Simulation summary

Compound	Space group	Functional	Remark	ΔE relative to the CsCl-type structure [meV per atom]
L10 CoPt	P4/mmm	PBE	doubtful: it includes the strain energy of another functional's geometry	-176.6
CoTi	R-3m	revPBE	doubtful: it includes the strain energy of another functional's geometry	322.0
AgZn	R-3m	WC	doubtful: it includes the strain energy of another functional's geometry	18.30
NbRu	Cmmm	PW91	doubtful: it includes the strain energy of another functional's geometry	92.06